First-principles data

InGa2AlSe4 (P3m1), -2% biaxial strain in the (0001) plane | PBE+D3(BJ) | lattice constant a: 3.744 angstrom | c: 32.84 angstrom | crystallographic density D_x: 4.976 g/cc | mean nearest-neighbour distance: 2.496 angstrom | minimum first-shell distance around In: 2.602 angstrom | distance from indium to the furthest atom in its first coordination sphere: 2.654 angstrom
Na2Si2Se5 (Cmcm) | GGA-PBEsol | lattice constant a: 13.29 angstrom | cell parameter along the b axis: 13.14 angstrom | c: 10.86 angstrom | crystallographic density D_x: 3.482 g/cc | mean nearest-neighbour distance: 2.419 angstrom | minimum first-shell distance around Na: 2.967 angstrom [expt.: Na2Si2Se5 (phase not stated): density 3.44 g/cm³ (orthorhombic, calculated from lattice parameters, X-ray)]
orthorhombic CoMnCsF5 (Imma, No. 74) | PBE+U | lattice constant a: 6.689 angstrom | cell parameter along the b axis: 7.811 angstrom | c: 10.84 angstrom
monoclinic Mo7Ta (C2/m, No. 12) | r²SCAN | lattice constant a: 5.503 angstrom | cell parameter along the b axis: 8.964 angstrom | c: 5.489 angstrom | crystallographic density D_x: 11.10 g/cc | mean nearest-neighbour distance: 2.732 angstrom | conventional-cell β: 109.5 deg
rhombohedral Al3Ga4NAs6 (R3m, No. 160), at 1.5 GPa | GGA-PBEsol | lattice constant a: 3.889 angstrom | c: 66.37 angstrom | crystallographic density D_x: 4.718 g/cc | mean nearest-neighbour distance: 2.322 angstrom | average of the 4 shortest interatomic distances from the N site: 2.188 angstrom
damiaoite (In2Pt) | GGA-PBEsol | lattice constant a: 6.360 angstrom | crystallographic density D_x: 10.97 g/cc | mean nearest-neighbour distance: 2.754 angstrom [expt.: a = 6.35 Å (C1 (fluorite or antifluorite type)), density 10.94 g/cm³ (damiaoite, given as specific gravity)]
orthorhombic Sn3HfO8 (Cmmm, No. 65), at 1.5 GPa | r²SCAN | lattice constant a: 7.225 angstrom | cell parameter along the b axis: 10.12 angstrom | c: 3.542 angstrom | crystallographic density D_x: 8.500 g/cc | mean nearest-neighbour distance: 2.179 angstrom
wurtzite aluminum nitride, +0.75% biaxial strain in the (0001) plane | GGA-PBEsol | lattice constant a: 3.138 angstrom | c: 4.966 angstrom | crystallographic density D_x: 3.214 g/cc | mean nearest-neighbour distance: 1.901 angstrom | minimum first-shell distance around N: 1.901 angstrom | distance from nitrogen to the furthest atom in its first coordination sphere: 1.907 angstrom [expt.: unstrained AlN (point group 6mm, P63mc): density 3.26 g/cm³; unstrained AlN (wurtzite, P63mc): a = 3.112 Å]
rhombohedral SnZn2GeO6 (R3, No. 146), -1.5% biaxial strain in the (0001) plane | GGA-PBE | lattice constant a: 5.137 angstrom | c: 13.94 angstrom | crystallographic density D_x: 6.540 g/cc | mean nearest-neighbour distance: 1.952 angstrom | minimum first-shell distance around Zn: 1.983 angstrom | distance from zinc to the furthest atom in its first coordination sphere: 1.999 angstrom
monoclinic HfZrO4 (HZO) (P21, No. 4), -2.4% biaxial strain in the (001) plane | GGA-PBEsol | lattice constant a: 4.980 angstrom | cell parameter along the b axis: 5.062 angstrom | c: 5.391 angstrom | crystallographic density D_x: 8.252 g/cc | mean nearest-neighbour distance: 2.040 angstrom | minimum first-shell distance around O: 1.996 angstrom
orthorhombic Mo2TiZrSi4 (Pmm2, No. 25) | GGA-PBE | lattice constant a: 3.025 angstrom | cell parameter along the b axis: 7.972 angstrom | c: 5.255 angstrom | crystallographic density D_x: 5.809 g/cc | mean nearest-neighbour distance: 2.590 angstrom
trigonal NbZrHfN3 (P3m1, No. 156) | GGA-PBE | lattice constant a: 3.203 angstrom | c: 7.801 angstrom | crystallographic density D_x: 9.697 g/cc | mean nearest-neighbour distance: 2.241 angstrom